| crystal | symmetry | system | functional | remark | result |
|---|---|---|---|---|---|
| amorphous Si₂N₂O with one added Li atom | - | lowest-energy site per supercell, averaged over supercells | r2SCAN | not checked against measurements; a learned potential made the glass; an electronic state is unsure; the guest binds to a flaw of the glass in some cells; charge or spin leaves the guest in some cells | transition level above valence band (+1/0) 2.37 eV |
| copper incorporated on the ruthenium sublattice at the Σ5 (310) symmetric tilt grain boundary about [001] in CsCl-type RuAl | - | with 3.55 solute atoms per square nanometre | r2SCAN | the solute's site lies off the boundary plane | shortest Cu-Al distance 2.35 Å; shortest Cu-Ru distance 2.54 Å; shortest Cu-Cu distance 2.98 Å; Bader charge of the Cu solute -0.37 e; expansion normal to the boundary, relative to the clean one -0.06 Å |
| amorphous TiSi with one added Ag atom | - | relaxation started from the biggest holes in the network, averaged over sites | r2SCAN | not checked against measurements; a learned potential made the glass | solution energy (against bulk Ag) 1.24 eV |
| gas-phase dissociative ionization e⁻ + GaMe(OMe) → GaMe + OCH3⁺ (rearranged) + 2 e⁻ | - | - | r²SCAN-D4//ωB97X-D3(BJ) | not checked against measurements | thermochemical threshold energy at 0 K 9.80 eV |
| adsorbed Ag cluster of size n = 4 on Pt(111) | - | lowest total energy among the structures sampled, no cluster-surface reaction | RPBE | the same calculation in r2SCAN+rVV10 missed its lab check | binding energy per atom against isolated adatoms (positive if bound) 0.02 eV; energy to detach one atom as an isolated adatom 0.03 eV; energy per atom relative to the bulk metal -0.11 eV; binding energy per atom against free atoms (positive if bound) 2.13 eV; energy to split into adsorbed clusters of 2 and 2 atoms 0.12 eV |
| rutile TiO2 with 1 Dy for Ti and 1 Ta for Ti in 8 formula units | - | lowest arrangement found, stress-free, space group Cm, the ideal rutile cell's axes a ≤ b | LDA | the same calculation in PBEsol on the r2SCAN+rVV10 structure missed its lab check; its symmetry isn't settled | optical permittivity along a 6.36; optical permittivity along b 6.36; optical permittivity along c 7.37 |
| NbS | P-6m2 | r2SCAN structure | r²SCAN+SOC | - | mean Fermi velocity 6.21 ×10⁵ m/s |
| (0001) face of α-quartz (SiO₂), originally adsorbate-free and capped by Si-O-Si bridges, with 3.5 × 10¹⁴ O atoms/cm² each replaced by 2 F | - | cell area 1.44 nm² | r²SCAN+rVV10 | a rebuilt layer, which a real surface needn't reach | mean Bader charge before the modification (surface Si bonded to 1 F of the added atoms) 3.35 e; mean Bader charge after the modification (surface Si bonded to 1 F of the added atoms) 3.37 e; mean length of the intact back bonds to O before the modification (surface Si bonded to 1 F of the added atoms) 1.608 Å; mean length of the intact back bonds to O after the modification (surface Si bonded to 1 F of the added atoms) 1.615 Å |
| Ge | Fd-3m | Tl solute atom at an Ge lattice site, coherent TB on (111),, charge state -1, relative to its bulk site | HSE06 on r²SCAN geometries (VASP) | not checked against measurements | site energy (1.2 Å from the fault's middle, in hexagonal stacking) -0.031 eV; site energy (2.1 Å from the fault's middle, in cubic stacking) 0.007 eV |
| Si DB with Si_2O backbonding near the Al₂O₃/Si(001) interface | - | 0.6 Å into the Si from interface 1, the upper (001) face of Si against Al2O3, total charge +1, reaction: Si-H + H in a bond of the channel → bare Si + H2 | HISS + transition-state theory with a kT/h prefactor | one path at one site in one model; an end point may not be fully relaxed; more than one step, with one saddle converged; the same calculation in HSE06 missed its lab check | log10 of the zero-point-corrected forward rate per second (at 125 °C) 0.3; log10 of the zero-point-corrected forward rate per second (at 400 °C) 5.7 |
| otherwise chlorine-covered, 2×1-reconstructed (001) surface of silicon | - | reaction Ge2H6(g) → Ge2H5* + H* (dissociative adsorption) at the two atoms of one dimer (bare Si and bare Si), simulation cell of area 2.36 nm² | r²SCAN+rVV10 | - | length of the new Ge-Si bond in the product 2.40 Å; length of the new H-Si bond in the product 1.49 Å |
| dissociation of adsorbed Al(CH₃)F into adsorbed Al(CH₃) and F on Ru(0001) | - | - | optB88-vdW//rev-vdW-DF2 | the same calculation in rev-vdW-DF2 missed its lab check | activation barrier from the adsorbed reactant 1.01 eV |
| amorphous Al₂O₃ surface at a coverage of 7.2 OH per nm² | - | Hf atom (bonded to 4 F, and to 3 O of the surface) of intact adsorbed HfF4, coverage 0.90 × 10¹⁴ cm⁻² | PBEsol ΔSCF on r²SCAN+rVV10 geometries | its lab check passed, but had no case like this; one small patch, and a learned potential made the glass; the surface is metastable, as it has a lower form; its calibration, in a metal, may not carry over; a bond of the surface opens; less sure for a transition metal in a compound | core-level Hf 4f7/2 binding energy (from the vacuum level of the adsorbate-free surface, calibrated to one measured line) 21.65 eV |
| association complex formed by WO₂Cl₂ and AlI₃ in the gas phase before they exchange ligands to yield WO₂ClI and AlClI₂ | - | multiplicity = 1 | ωB97X-D3(BJ) | - | Al-Cl distance (bond that the reaction forms) 4.80 Å; Al-Cl Mayer bond order (bond that the reaction forms) 0.00 |
| alpha-Si₃N₄ | - | P interstitial defect (Pᵢ) | G₀W₀@r²SCAN + r²SCAN relaxation energies | a lower state may be missing; the host's gap may be too narrow; not converged with the cell's size; not checked against measurements | transition level above valence band (+2/+1) 2.11 eV; transition level above valence band (+1/0) 2.90 eV; transition level above valence band (0/-1) 3.73 eV; transition level above valence band (-1/-3) 5.30 eV |
| Al(N(CH₃)₂)2I adsorbed on the Al-terminated γ-TiAl(110) surface | - | - | detailed balance with unit sticking on rev-vdW-DF2 | this method missed its lab check on binding energies | log10 of the desorption rate constant in s⁻¹ (200 °C) -10.1; log10 of the desorption rate constant in s⁻¹ (300 °C) -4.8; log10 of the desorption rate constant in s⁻¹ (400 °C) -1.2 |
| step in which adsorbed CH₂C(O)O and adsorbed O react to give adsorbed CHC(O)O and adsorbed OH on Mo(321) | - | - | optB88-vdW//rev-vdW-DF2 | not checked against measurements | reaction energy (each species adsorbed separately) 0.35 eV |
| EI fragmentation NbF₅(CO) + e⁻ → [CO]⁺ + NbF₅ + 2e⁻ (gas phase) | - | - | B2GP-PLYP-D3(BJ)//ωB97X-D3(BJ) | not checked against measurements | thermochemical threshold energy at 0 K 14.39 eV |
| Zr–Cd pair (neutral atoms, isolated) | - | lowest-energy electronic solution found, vs. two non-interacting atoms | scalar-relativistic LDA | not checked against measurements | interaction energy (2.2 Å apart) 0.751 eV; interaction energy (2.4 Å apart) -0.345 eV; interaction energy (2.6 Å apart) -0.782 eV; interaction energy (2.8 Å apart) -0.883 eV |
| BaZrO₃ (perovskite) | - | SG I4/mcm, σ_ij = 0, pseudocubic a ≤ b ≤ c | r²SCAN+rVV10 | not checked against measurements; its symmetry isn't settled; from finite fields, so perhaps 2-3% low | optical permittivity along a 4.48; optical permittivity along b 4.49; optical permittivity along c 4.50 |
| CF₂ adsorbate on (2×1)-reconstructed diamond(100) terminated by one H per surface dimer atom | - | undissociated, 0.99 molecules/nm² | ωB97M-V//r²SCAN+rVV10 | not checked against measurements | adsorption energy (negative if bound) -0.16 eV |
| pseudomorphic Ag on Ta(100) | - | 3 monolayers | r²SCAN+rVV10 | - | work function 4.26 eV; shortest distance from the first layer to substrate Ta 2.88 Å; Bader charge per atom of the first layer -0.44 e; magnitude of the top layer's Hirshfeld spin moment per atom 0.00 μB; top layer's d-band centre relative to the Fermi level -4.12 eV |
| amorphous HfO2 with 6.7 OH per nm² | - | reaction C5H13O2Si* + H2 → C5H14O2Si + H* at a full inhibitor layer of trimethoxy(propyl)silane (bound by Si(nPr)(OMe)3 + H* → SiC5H13O2* + CH4O; 2.5 per nm²), 1.19 nm² cell, gas at 10 Pa | transition-state theory on HSE06-D3(BJ)//r²SCAN+rVV10 | r2SCAN+rVV10 missed its lab check on layers' densities and losses; a higher saddle may lie on the way; one patch of a glass that a learned potential made; the loss may only thin the layer; the reference surface relaxed to a lower form | log10 of the net rate per site in s⁻¹, ignoring competing reactions (150 °C) -21.3; log10 of the net rate per site in s⁻¹, ignoring competing reactions (250 °C) -16.9; log10 of the net rate per site in s⁻¹, ignoring competing reactions (350 °C) -13.9; log10 of the net rate per site in s⁻¹, ignoring competing reactions (450 °C) -11.8 |
| amorphous oxide with a metal composition of In:Ga:Zn = 5:1:6 | - | In atom (bonded to 6 O at 2.13 to 2.26 Å), non-defective cell, melt-quench realization 4 | r²SCAN with semicore states | such values missed their lab check, which had only other elements; a learned potential made the glass | quadrupole coupling C_Q of ¹¹⁵In 189 MHz |